AuLiO2 (I4_122) / DFT (r2SCAN) / net magnetic moment: 0.00 μB/atom
1T-PdSe2 (P-3m1) / r2SCAN+rVV10 / net magnetic moment: 0.00 μB/atom